Calculated properties

With VASP (LAK), we obtain for MgZnCd2Se4 on InAs at +0.9% strain, cation first (remark: positive if it keeps its carrier in the second material) a VBO of 1.24 eV and a conduction band edge offset of 0.164 eV.